Simulation summary

Within PBEsol+D3, Sn4Ge2Si3C3 [Cm] (remark: doubtful: it includes the strain energy of another functional's geometry) is found to have an energy of mixing ΔE_mix (reference states: Ge₂SiC and Sn₂SiC, both in space group P3m1) of 6.971 meV/atom.